Simulation summary

formula & symmetry & case & functional & result \\
\hline
BaCl$_2$F$_7$ & P1, no. 1 & - & HSE06 hybrid DFT & calculated band gap 4.71 eV \\
MnCoAl$_2$ intermetallic & P4/mmm, no. 123 & (110)-oriented surface & r2SCAN meta-GGA & work function 4.72 eV \\
NbWO$_4$ (niobium tungsten oxide) & P2/c, no. 13 & - & r2SCAN+U & shear modulus 56 GPa; Young's modulus 155 GPa \\
ZrMoN (zirconium molybdenum nitride) & P4/nmm, no. 129 & - & r2SCAN meta-GGA & bulk modulus 257 GPa \\